crystal, symmetry, system, experimental value, theory, remark, result
YMoO3, "Pnma, No. 62", -, -, HISS, not the ground state, calculated electronic band gap 2.8 eV
Ti5TaAl6, "Cmmm, No. 65", "neutral Ti vacancy (VTi) (next to 8 Al and 4 Ti), supercell size: 36 atoms", -, HISS, -, density of states within about 0.4 eV of the Fermi energy 0.461 states/eV per atom
Cs4KCuO2Te, "P4/mmm, No. 123", -, -, r2SCAN, -, mean atomic volume 36 Å³ per atom
Hf2SnGeO8, "Pmmm, No. 47", "neutral Ge vacancy (VGe), 48-atom simulation cell, with respect to the elemental phases", -, SevenNet-0 (machine-learned potential), -, E_form 9.3 eV
WP2, "C2/m, No. 12", "N-for-P substitution (NP) (6-fold site), 1 of 24 replaced", -, HSE06, -, density of states within about 0.4 eV of the Fermi energy 0.213 states/eV per atom
TiV, "P4/nmm, No. 129", "(0 0 1) slab, 6.4 Å thick film", -, HISS, -, density of states within about 0.2 eV of the Fermi energy 0.715 states/eV per atom
RhCo6Pt, "P4/mmm, No. 123", "neutral Rh vacancy (VRh), supercell size: 32 atoms", -, PBEsol, -, density of states within about 0.4 eV of the Fermi energy 1.253 states/eV per atom; spin polarisation in the vicinity of the Fermi level -51.49 %; net spin magnetisation per cell 45.15 Bohr magnetons; largest single-site spin moment (m_max) 1.814 Bohr magnetons
SrVP2O8, "C2/m, No. 12", "neutral Sr vacancy (Vac(Sr)), 48-atom simulation cell, with respect to the elemental phases", -, PBEsol, -, E_form 7.5 eV
Cd7SnS2Se6, "Cm, No. 8", "neutral Cd vacancy (VCd) (site 6 of 7), supercell size: 32 atoms", -, r2SCAN, -, mean radial shift ⟨Δr⟩ of the defect's first neighbours (negative if inward) 0.067 Å; displacement d_max of the most displaced host atom 0.196 Å
Ti4SnSiN2, "P-6m2, No. 187", "O-for-N substitution (ON), 1 of 8 replaced", -, r2SCAN, doubtful, substitution energy -1.0 eV
BaSc2HfO6, "Pmc21, No. 26", "neutral Sc vacancy (VSc), supercell size: 40 atoms", -, r2SCAN, -, mean radial shift ⟨Δr⟩ of the defect's first neighbours (negative if inward) 0.127 Å; displacement d_max of the most displaced host atom 0.335 Å
SrYBS4, "P21/m, No. 11", "Ge-for-B substitution (GeB), 1 of 4 replaced", -, r2SCAN+rVV10, -, substitution energy 2.2 eV
Mn2Ga2Si, "P-3m1, No. 164", "(0001) slab, 5.0 Å thick film", -, PBEsol, doubtful, density of states within about 0.2 eV of the Fermi energy 0.906 states/eV per atom; spin polarisation in the vicinity of the Fermi level -50.91 %
YIrPtSi2, "P4/nmm, No. 129", -, -, r2SCAN, -, density of states within about 0.4 eV of the Fermi energy 0.296 states/eV per atom
In2GaTe3, "P-3m1, No. 164", "neutral In vacancy (VIn), 24-atom simulation cell, with respect to the elemental phases", -, r2SCAN, doubtful, E_form 0.3 eV
Sr2PdNiAs4, Amm2, -, -, HISS, -, density of states within about 0.2 eV of the Fermi energy 0.289 states/eV per atom
cuprite Cu2O, -, "(3 1 1) slab, 5.1 Å thick film", -, vdW-DF, doubtful: it includes the strain energy of another functional's geometry, surface energy 0.7 J/m^2
Ru, R-3m, "(11-20) surface, 4.0 Å film", "Ru (hcp, P63/mmc): work function 4.7 eV", r2SCAN, -, WF 4.3 eV
Mo3Te4, "R-3, No. 148", "Cr-for-Mo substitution (CrMo), 1 of 12 replaced", "undoped Mo3Te4 (hR15, R-3): band gap 0 eV (a metal, no gap)", PBEsol, -, calculated largest Eg near the Fermi energy 0.254 eV; calculated HOMO-LUMO energy gap ΔEHL 0.000 eV
MnSb4Se7, "C2/m, No. 12", "As-for-Se substitution (AsSe) (next to 1 Mn and 3 Sb), 1 of 21 replaced", -, r2SCAN, not the ground state, net spin magnetisation per cell 14 Bohr magnetons; largest single-site spin moment (m_max) 4.310 Bohr magnetons
TiIr2In, "P4/mmm, No. 123", -, -, MACE-MPA-0 (machine-learned potential), -, formation energy per atom -0.5 eV per atom
Hf3Mn2Pd, "P4/mmm, No. 123", "(1 1 0) slab, 6.7 Å thick film", -, HSEsol, -, WF 4.0 eV
LaCoGe2, "Cmcm, No. 63", "(0 0 1) slab, 10.5 Å thick film", -, LDA, -, magnetic moment 0.0 μB/atom
MgIr2Sn2, -, "(10-10) thin film, around 12 Å in thickness, indices relative to the ordered structure's axes, outermost Ir exchanged for Co", -, PBEsol+DMFT, -, largest lasting magnetic moment of any d shell in the paramagnetic regime 0.665 Bohr magnetons; largest instantaneous d-electron local moment 1.463 Bohr magnetons; mass enhancement factor 1.639